Simulation summary

compound, system, functional, effective coordination number (ECN) of Mg, average bond length lav of Mg [Å], effective coordination number (ECN) of Hf, average bond length lav of Hf [Å], effective coordination number (ECN) of Zr, average bond length lav of Zr [Å]
polar orthorhombic (Pca21) Hf0.5Zr0.5O2 with Mg on 3.12% of the cation sites and compensating vacancies on 1.56% of the O sites, "(001) film at -3% biaxial strain, one quasi-random Zr16Hf15MgO63 cell", r2SCAN+rVV10, 5.6, 2.080, 6.7, 2.104, 6.7, 2.119